LAK on r²SCAN geometries predicts that an O atom (bonded to 1 In, 1 Ga and 1 Zn; 2.83 Å from the defect) at interstitial H (charge -1; as a hydroxyl; nearest metals Zn at 2.6 Å, In at 2.7 Å, In at 2.7 Å, Ga at 3.0 Å and Ga at 3.3 Å) in a-InGaZnO4 at a low density of 5.24 g/cm³ (remark: such values missed their lab check; a learned potential made the glass; metals trap two of the electrons, and in HSE06 such forms are almost never as stable as charge +1; includes a lasting rearrangement of the glass) has a quadrupole coupling C_Q of ¹⁷O of 5.30 MHz.
LAK on r²SCAN geometries gives an O atom (bonded to 3 In; 3.46 Å from the defect) at an O vacancy holding two H (charge 0; as two H on metals; the missing O was bonded to 4 In; nearest metals In at 2.0 Å, In at 2.1 Å, In at 2.9 Å, In at 3.2 Å and In at 3.6 Å) in In2O3 (amorphous) (remark: such values missed their lab check; a learned potential made the glass; the structure isn't a minimum in HSE06) a quadrupole coupling C_Q of ¹⁷O of 3.95 MHz.
LAK on r²SCAN geometries gives an O atom (bonded to 2 In and 2 Zn; 3.40 Å from the defect) at interstitial H (charge +1; as a hydroxyl; nearest metals Zn at 2.3 Å, Zn at 2.6 Å, Zn at 2.7 Å, In at 2.8 Å and In at 2.8 Å) in amorphous InGaZnO_x (In/Ga/Zn molar ratio 4/2/3) (remark: such values missed their lab check; a learned potential made the glass; the sign means little, as η is near 1) a quadrupole coupling C_Q of ¹⁷O of 2.79 MHz.
r²SCAN predicts that an O atom (bonded to 1 Ga and 2 Zn; 2.77 Å from the defect) at an O vacancy holding two H (charge 0; as two H on metals; the missing O was bonded to 2 Ga and 1 Zn; nearest metals Ga at 1.9 Å, Ga at 2.0 Å, Zn at 2.2 Å, Ga at 3.1 Å and Ga at 3.2 Å) in amorphous InGaZnO_x (In/Ga/Zn molar ratio 1/3/2) (remark: such values missed their lab check; a learned potential made the glass) has a quadrupole coupling C_Q of ¹⁷O of 5.24 MHz and a field-gradient asymmetry η of 0.16.
r²SCAN with semicore states predicts that an O atom (bonded to 2 In, 1 Ga and 1 Zn at 1.84 to 2.21 Å) in amorphous InGaZnO_x (In/Ga/Zn molar ratio 2/1/1) (pristine structure from quench run 4) (remark: such values missed their lab check; a learned potential made the glass) has a quadrupole coupling C_Q of ¹⁷O of -2.60 MHz.
HSE06 on r²SCAN geometries gives an O atom (bonded to 1 Ga and 3 Zn at 1.89 to 2.13 Å) in amorphous InGaZnO_x (In/Ga/Zn molar ratio 1/3/6) (pristine structure from quench run 2) (remark: such values missed their lab check; a learned potential made the glass) a quadrupole coupling C_Q of ¹⁷O of 2.22 MHz.
LAK on r²SCAN geometries predicts that an O atom (bonded to 1 Ga and 2 Zn; 2.93 Å from the defect) at interstitial H (charge -1; as H on metal; nearest metals Zn at 1.6 Å, Zn at 1.8 Å, Zn at 2.8 Å, Zn at 3.2 Å and Ga at 3.3 Å) in a-Ga-Zn-O (cation ratio Ga:Zn = 1:2) (remark: such values missed their lab check; a learned potential made the glass; usually not the lowest form at this charge; includes a lasting rearrangement of the glass) has a quadrupole coupling C_Q of ¹⁷O of 4.40 MHz.
HSE06 on r²SCAN geometries gives an O atom (bonded to 3 Ga; 3.41 Å from the defect) at interstitial H (charge -1; as a hydroxyl; nearest metals Ga at 2.4 Å, Ga at 2.4 Å, Ga at 2.5 Å, In at 2.7 Å and In at 2.9 Å) in amorphous InGaZnO_x (In/Ga/Zn molar ratio 1/4/1) (remark: such values missed their lab check; a learned potential made the glass; metals trap two of the electrons, and in HSE06 such forms are almost never as stable as charge +1; includes a lasting rearrangement of the glass) a quadrupole coupling C_Q of ¹⁷O of 4.58 MHz.
r²SCAN gives an O atom (bonded to 1 In and 3 Zn; 2.78 Å from the defect) at interstitial H (charge -1; as H on metal; nearest metals Zn at 1.7 Å, Zn at 1.7 Å, Zn at 2.7 Å, In at 2.9 Å and Zn at 3.0 Å) in amorphous InGaZnO_x (In/Ga/Zn molar ratio 1/1/2) (remark: such values missed their lab check; a learned potential made the glass; usually not the lowest form at this charge) a quadrupole coupling C_Q of ¹⁷O of -2.91 MHz and a field-gradient asymmetry η of 0.69.